Computed values

| Crystal | Space group | System | Method | Remark | Result |
|---|---|---|---|---|---|
| hexagonal BN (boron nitride) | P-6m2, hexagonal | uniaxial [11-20] strain of -1% | rev-vdW-DF2 | - | energy relative to the unstrained cell 2.439 meV/atom; uniaxial stress, positive in tension -8.637 GPa |
| β-sodium disulfide | - | +1% isotropic strain within the (0001) plane | PBE | doubtful | hole mass (harmonic mean over directions) 1.007 m_e |